{"compound": "rhombohedral Mn2CdGeO6", "space_group": "R3", "method": "r²SCAN", "remark": "doubtful", "hole effective mass (harmonic mean over directions) [m_0]": 1.891}
{"compound": "rhombohedral GaInTeS", "space_group": "R3m", "system": "Cm ordered phase, 100% dissimilar pairs", "method": "LDA", "hole effective mass (harmonic mean over directions) [m_0]": 0.358}
{"compound": "rhombohedral AlZnSbSe", "space_group": "R3m", "method": "WC", "remark": "doubtful: the gap is so narrow that the bands may be inverted", "hole effective mass (harmonic mean over directions) [m_0]": 0.158}
{"compound": "Cu3NbSe3Te", "space_group": "R3m", "method": "SCAN", "hole effective mass (harmonic mean over directions) [m_0]": 0.550}
{"compound": "RbPbCl3", "space_group": "R-3", "method": "GGA-PBEsol", "hole effective mass (harmonic mean over directions) [m_0]": 3.523}
{"compound": "monoclinic AlInY2N4", "space_group": "C2/m", "method": "r²SCAN", "hole effective mass (harmonic mean over directions) [m_0]": 0.720, "Hill-averaged shear modulus GH [GPa]": 88.22, "isotropic Young's modulus in the Voigt–Reuss–Hill (VRH) scheme [GPa]": 228.2, "Poisson's ratio from the Hill-averaged bulk and shear moduli": 0.293, "polycrystalline longitudinal elastic wave velocity vl [km s⁻¹]": 6.965}
{"compound": "MgSn2Se2Te", "space_group": "Fmm2", "method": "r²SCAN", "hole effective mass (harmonic mean over directions) [m_0]": 0.154}
{"compound": "rhombohedral BiInNa2I6", "space_group": "R3", "method": "mBEEF", "hole effective mass (harmonic mean over directions) [m_0]": 0.456}
{"compound": "monoclinic Al7N2P2As3", "space_group": "Cm", "method": "r²SCAN", "hole effective mass (harmonic mean over directions) [m_0]": 0.424}
{"compound": "C5H8Te3", "space_group": "C2/c", "system": "at 6 GPa", "method": "r2SCAN+D3(BJ)", "hole effective mass (harmonic mean over directions) [m_0]": 0.300}
{"compound": "cubic methane (CH4)", "space_group": "I-43m", "system": "at a pressure of 0.5 GPa", "method": "non-SCC DFTB+LJ (tight binding)", "remark": "doubtful", "hole effective mass (harmonic mean over directions) [m_0]": 9.075}
{"compound": "trigonal CrCsS2O8", "space_group": "P-3", "method": "r²SCAN", "remark": "doubtful", "hole effective mass (harmonic mean over directions) [m_0]": 6.974}